[rev-vdW-DF2] CH3C(C)CH2 adsorbed on Al-terminated Al3Ti(110): net atoms-in-molecules (AIM) charge of the adsorbate = -2.14 e, work function shift on adsorption at 1 adsorbate per 1.4 nm² = -0.27 eV, largest harmonic frequency of the adsorbed species = 3019 cm-1
[r2SCAN+rVV10] pristine Mo(110), bis(tert-butylimido)bis(dimethylamido)molybdenum adsorbed on a full inhibitor layer of aniline (bound by aniline → C6H6N* + ½ H2; 2.6 per nm²), less one molecule per cell,, cell footprint 1.54 nm²: shortest hydrogen–molybdenum distance, from the molecule to the surface = 2.41 Å, h(Mo) of the precursor above the uppermost heavy atom of the unperturbed layer = 2.9 Å, net molecular charge in the adsorbed state (Bader partitioning) = -0.07 e
[r²SCAN] zircon-type hafnium silicate, H–N complex (Hᵢ–N_O), charge +2, C1 symmetry, atom: the defect's H, with 1 N as neighbours: on-site force constant along the stiffest axis (all other atoms fixed) = 37.5 eV/Å², on-site force constant along the intermediate principal axis (all other atoms fixed) = 7.09 eV/Å², smallest eigenvalue of the on-site force-constant matrix with all other atoms held fixed = 2.98 eV/Å², ΔZPE (H − D, harmonic approximation) = 96 meV
[RPBE ΔSCF on r2SCAN+rVV10 geometries] bare W(110) surface, Mo atom (in F5Mo; bonded to 5 F, and to 2 W of the surface) of the adsorbed product of the step MoF6 → MoF5* + F*, coverage = 0.88/nm2 (remark: not checked against measurements; the product may have lower forms; about the mean of a spin-split line; less sure for a transition metal in a compound): Mo 3d5/2 binding energy shift relative to Mo bonded to 6 F in gas-phase MoF₆, with the work function of the adsorbate-free surface added = -9.48 eV
[RPBE//rev-vdW-DF2] NH₃ adlayer on the Si-terminated PtSi(011) surface (axes b < a < c), 1.58 nm² of surface per periodic cell (remark: not checked against measurements): average adsorption energy per adsorbate at a coverage of 0.6 nm⁻² (negative if bound) = -0.78 eV, average adsorption energy per adsorbate at a coverage of 2.5 nm⁻² (negative if bound) = -0.55 eV, average adsorption energy per adsorbate at a coverage of 3.8 nm⁻² (negative if bound) = -0.31 eV, average adsorption energy per adsorbate at a coverage of 5.1 nm⁻² (negative if bound) = -0.14 eV
[r2SCAN molecular dynamics] magnesium oxide (MgO) [Fm-3m], recoil event initiated on the magnesium sublattice, coordination 6 O, 184-atom box, 0 K, recoil angle ≈3° to [111] and 52° to a PKA-to-neighbor bond vector, impact parameter b = 0.2 Å for O 3.6 Å ahead: maximum excursion d_max of the primary knock-on atom (PKA) following a recoil of 11.9 eV = 1.79 Å, maximum excursion d_max of the primary knock-on atom (PKA) following a recoil of 14.3 eV = 1.95 Å, maximum excursion d_max of the primary knock-on atom (PKA) following a recoil of 17.2 eV = 2.09 Å, maximum excursion d_max of the primary knock-on atom (PKA) following a recoil of 20.6 eV = 2.21 Å, maximum excursion d_max of the primary knock-on atom (PKA) following a recoil of 24.8 eV = 2.33 Å, maximum excursion d_max of the primary knock-on atom (PKA) following a recoil of 29.7 eV = 2.44 Å
[ωB97M-V//r2SCAN+rVV10] MoO₂Cl₂* on diamond(100)-2×1 with singly H-terminated dimer atoms, coverage 0.99 × 10¹⁴ cm⁻², molecular state (remark: not checked against measurements): adsorption energy E_ads (negative = exothermic) = -0.44 eV
[r2SCAN+rVV10] Si₀.₅Ge₀.₅(100)-(2×1):H with one H per dimer atom, C atom (in C9H24HfN3; bonded to 2 H, N and C; one of 3 alike) of the adsorbed product of the step Si-H* + Hf(NEtMe)4 → Si-Hf(NEtMe)3* + HNEtMe, coverage = 0.82/nm2 (remark: one random arrangement of the alloy; the product may have lower forms): shortest C-H bond distance = 1.09 Å, largest bonded C–H distance = 1.10 Å, d(C–N) = 1.45 Å, C-C bond distance = 1.53 Å, z − z(top heavy atom of the adsorbate-free surface) = 4.9 Å
[HISS] O_i in a-In-Ga-O (In:Ga = 1:5), site optimized at q = 0 to a peroxide unit, with Ga neighbors 1.99 and 2.07 Å from one O and 1.88 and 2.34 Å from the other (remark: a learned potential made the glass; not checked against measurements, and a related check on crystals missed; a single hole may be bound too weakly; one site in one model; a lower form of another sort isn't counted): charge-state transition level (0/−1) under the CBM = 2.06 eV, charge-state transition level (−1/−2) under the CBM = 2.64 eV, charge-state transition level (0/−1) referenced to the VBM = 2.11 eV, charge-state transition level (−1/−2) referenced to the VBM = 1.53 eV
[HSE06-D3(BJ)//r2SCAN+rVV10] hydroxylated monoclinic ZrO₂(-111) with 4.5 bridging OH nm⁻², reaction O-H* + MoOCl4 → O-MoOCl3* + HCl, cell footprint 1.33 nm² (remark: r2SCAN+rVV10 missed its lab check on barriers; a lower path may exist; includes a rearrangement of the surface): energy barrier with respect to the adsorbed state = 0.47 eV
[B2GP-PLYP-D3(BJ)//ωB97X-D3(BJ)] gaseous SnOF⁺, singlet, cation of: fluorooxotin (remark: a ground state's spin is unsure): S–T gap E_triplet − E_singlet (without ZPVE) = 0.24 eV
[HSE06 on r2SCAN geometries] amorphous In-Ga-Zn oxide (In:Ga:Zn = 1:1:2), O atom (bonded to 1 In and 3 Zn; 3.97 Å from the defect) at interstitial H (charge -1; as H on metal; nearest metals In at 1.8 Å, In at 1.9 Å, Zn at 2.2 Å, Zn at 2.9 Å and Zn at 3.2 Å) (remark: such values missed their lab check; a learned potential made the glass; usually not the lowest form at this charge; includes a lasting rearrangement of the glass): ¹⁷O quadrupole coupling constant (C_Q) = 4.36 MHz
[r²SCAN] amorphous In-Ga-Zn oxide (In:Ga:Zn = 10:1:1), O atom (of a hydroxyl; neighbours Zn at 2.16 Å (which has 4 O), In at 2.31 Å (6 O), In at 2.34 Å (6 O); H at 0.980 Å; 0.98 Å from the defect) at interstitial H (charge -1; as a hydroxyl; nearest metals Zn at 2.5 Å, In at 2.6 Å, In at 2.6 Å, In at 3.0 Å and In at 3.3 Å) (remark: not checked against measurements; a learned potential made the glass; it may ionize in a larger cell; metals trap two of the electrons, and in HSE06 such forms are almost never as stable as charge +1; without the cell's charged background, about 0.2 eV higher per unit of positive charge; with the core hole its sign may differ): O 1s XPS binding energy shift (initial-state approximation) referenced to the mean of all O sites in the defect-free film = 0.59 eV, initial-state chemical shift of the O 1s XPS binding energy from the same atom's defect-free value = 1.09 eV
[RPBE//rev-vdW-DF2] Ti(NH₂)I₄(a) → Ti(NH₂)I₃(a) + I(a) on TiN(100)-N/Ti: Ea from the adsorbed reactant = 0.24 eV
[PBEsol + transition-state theory with r2SCAN vibrations] Pd2Si [P-62m], 0.2 at.% excess Si (remark: the same calculation in r2SCAN missed its lab check on diffusion in compounds; the crystal distorts easily, so it may depend on the cell; a lower path may exist): Ea of Pd net-transport diffusivity (not tracer) at 300 °C, ∥ c = 1.63 eV
[r2SCAN molecular dynamics] monolayer of MoS2, one impact of a neutral 5 eV H atom, incident along the normal, aimed at a point 0.1 Å from the highest Mo atom, on a line that passes 1.77 Å from S at the top and 1.80 Å from S at the top, slab at 0 K (remark: not checked against measurements; one trajectory, not a mean): number of target bonds broken and not re-formed = 0.00
[RPBE//r2SCAN+rVV10] hydroxylated monoclinic HfO2(-111), with 2.3 terminal OH and 2.3 bridging OH per nm², reaction O-H* + GaEt3 → O-GaEt2* + C2H6 (first ligand exchange), 1.31 nm² cell (remark: not checked against measurements; includes a rearrangement after desorption; other bonds change too): E_des (product) = -1.04 eV
[r2SCAN+rVV10] hydrogenated amorphous SiCN with 39 atomic percent hydrogen (simulated as Si₃₆N₂₂C₂₈H₅₄), reaction Si-H + NH3 → Si-NH2 + H2 of one molecule with one Si-H bond, at one 1.49 Å bond picked for a low product, with the attacked Si bonded to 1 H, 2 N and 1 C, and the leaving H to 1 Si (remark: this method missed its lab check on reaction energies; the glass is a bond-switching model): ΔG_rxn (25 °C, gas-phase byproduct, each gas at 1 bar) = -0.75 eV, ΔG_rxn (400 °C, gas-phase byproduct, each gas at 1 bar) = -0.65 eV, ΔG_rxn (900 °C, gas-phase byproduct, each gas at 1 bar) = -0.58 eV
[LC-ωPBE-D3(BJ)/SMD//B3LYP-D4] breaking of the Ga-As bond in a cluster model of GaAs, Ga(OH)₂(H₂O)-AsH₂, on reaction with OH⁻ in the aqueous phase, extra explicit H2O: 6, etchant: 1 mol/L, reaction type: hydrolysis (remark: this method missed its lab check; rough, as its top isn't a saddle; the metal has fewer neighbors than in many solids, so may react far more easily than its film; the metal may hold too few waters; ωB97M-V's barriers on metals are below measured ones): maximum Gibbs energy rise from the reactants or any minimum to a later transition state at 25 °C = 74.9 kJ mol⁻¹, log10 of the per-bond transition state theory rate in s⁻¹ at 25 °C in 1 M etchant = -0.3
[RPBE on r2SCAN geometries] Cu at an Ni site in a-Ni₅₀Ta₅₀, site-averaged (remark: the same calculation in r2SCAN missed its lab check; a learned potential made the glass; only 2 sites gave a value; sites were chosen for an easy hop of the host's atom): ΔEa vs Ni self-diffusion, vacancy hop (barrier difference − binding) = 0.01 eV
[r2SCAN+rVV10//rev-vdW-DF2] atomic N adsorbed on Si-terminated CoSi2(111) precovered with 16.1 Si per nm², 1.12 nm² cell (remark: the same calculation in rev-vdW-DF2 missed its lab check on clean surfaces; the surface itself rearranges): reaction energy of formation from gaseous NH₃ and gaseous H₂ = 1.18 eV, adsorption energy penalty vs. the clean surface (positive = weaker binding) = -0.09 eV
[r²SCAN] 4H-SiC (P63mc) with In on 2.78% of the C sites (1.3×10²¹ cm⁻³), periodic array of neutral dopants, site beside 4 Si (hexagonal), at the undoped r2SCAN lattice, site symmetry 3m, no spin-orbit coupling (remark: not checked against measurements; another form is close in energy, and other methods may prefer it): computed mean energy of the lowest minority-spin impurity band in the gap (above the valence band edge) = 1.23 eV, computed bottom of the lowest minority-spin impurity band in the gap (above the valence band edge) = 1.12 eV, computed top of the lowest minority-spin impurity band in the gap (above the valence band edge) = 1.31 eV, fractional occupancy of the lowest in-gap impurity band in the minority spin channel = 100 %, share on In of the lowest minority-spin impurity band in the gap = 32 %, weight of the lowest minority-spin in-gap impurity band on the atoms neighboring In = 27 %
[HSE06 on r2SCAN geometries] amorphous InGaZnO4 (cooled at 270 K/ps), O atom (bonded to 1 In, 1 Ga and 1 Zn at 1.83 to 2.04 Å), defect-free, quenched sample 5 (remark: such values missed their lab check; a learned potential made the glass): ¹⁷O quadrupole coupling constant (C_Q) = 5.09 MHz
[rev-vdW-DF2] one Sc atom on free-standing monolayer 1H-NbS2 with two S vacancies, one in each face and as close as they can be, where it lands: q_Bader(Sc) = 1.36 e, Hirshfeld-partitioned spin magnetization on Sc = 0.00 μB, net spin magnetization = 0 μB, nearest-neighbor Sc–S distance = 2.40 Å, nearest-neighbor Sc–Nb distance = 2.89 Å
[PBEsol ΔSCF on r2SCAN+rVV10 geometries] (101) face of alpha-cristobalite SiO₂ carrying 4.9 hydroxyls per square nanometre as single silanols, C atom (in a molecule with no bond to the surface; bonded to 3 H and Si; one of 3 alike) of intact adsorbed SiMe3(NEt2), coverage = 0.61/nm2 (remark: its lab check passed, but had no case like this): C 1s core ionization energy (relative to the vacuum level of the surface with no adsorbate, calibrated using one experimental peak) = 289.49 eV
[ωB97M-V/SMD//B3LYP-D4 with 12 explicit outer waters] aqueous equilibrium [Hf(OH)2(H2O)6]²⁺ + HSO4⁻ + H⁺ ⇌ [Hf(SO4)(H2O)7]²⁺ + H2O, ligand, in any protonation state: sulfate (remark: not checked against measurements, and ωB97M-V/SMD's mean absolute error on binding constants is 1.8 log units): base-10 logarithm of the equilibrium constant at 25 °C = 9.3, standard reaction free energy ΔG° at 25 °C = -52.8 kJ mol⁻¹
[HSE06 on r2SCAN geometries] amorphous 2:1:1 indium-gallium-zinc oxide, Ga atom (bonded to 4 O; 3.02 Å from the defect) at interstitial H (charge +1; as a hydroxyl; nearest metals Zn at 2.6 Å, In at 2.6 Å, In at 2.6 Å, Zn at 3.0 Å and Ga at 3.0 Å) (remark: such values missed their lab check; a learned potential made the glass): ⁷¹Ga quadrupole coupling C_Q (eQV_zz/h) = -20.4 MHz
[HSE06] wurtzite gallium nitride, F in an interstitial position (Fᵢ), charge 0, spin 1/2, about Cs symmetry, nucleus: Ga with 1 F at 1.87 Å and 3 N at 1.90 to 1.92 Å, 3.03 Å from the atom with the most spin (remark: this charge is never the stable one; the isotropic part lacks core polarization): principal value of A(⁶⁹Ga) closest to zero = -4.95 MHz, middle principal value of A(⁶⁹Ga) by magnitude = -5.51 MHz, principal value of A(⁶⁹Ga) with the greatest magnitude = -5.77 MHz
[B3LYP-D4/C-PCM with no outer waters] aqueous [VO2(O2)(OH)]²⁻, roughly trigonal bipyramidal, singlet, ligand bound by 2 O; ligand, in any protonation state: peroxide: O-H bond distance (most positive H) = 0.968 Å, vibrational zero-point energy = 62.5 kJ mol⁻¹, vanadium coordination number (CN) = 5
[HSE06+rVV10 on r2SCAN+rVV10 geometries] V single atom on freestanding 1H-MoS₂ (monolayer) with a 21.8° tilt grain boundary of 5-7 dislocation cores and S-S bonds (remark: not checked against measurements; leaving the opening costs more): penetration barrier through the sheet from the most stable site = 2.02 eV
[HSE06 on r2SCAN geometries] amorphous 1:3:2 indium-gallium-zinc oxide, O atom (of a hydroxyl; neighbours Ga at 2.01 Å (which has 5 O), Zn at 2.14 Å (4 O), In at 2.33 Å (6 O); H at 0.985 Å; 0.98 Å from the defect) at interstitial H (charge +1; as a hydroxyl; nearest metals Ga at 2.5 Å, Zn at 2.7 Å, In at 2.8 Å, Ga at 3.4 Å and Ga at 3.4 Å) (remark: such values missed their lab check; a learned potential made the glass): ¹⁷O quadrupole coupling constant (C_Q) = -5.09 MHz, quadrupolar asymmetry parameter ηQ = 0.35
[r2SCAN+rVV10] rock-salt GaN doped with 8.33 at.% Sc (cation basis), relaxed lattice parameters and positions (zero stress), one Ga₄₄Sc₄N₄₈ SQS, no configurational averaging (remark: the same calculation in HSE06 missed its lab check): computed Eg (counting any defect levels) = 1.3 eV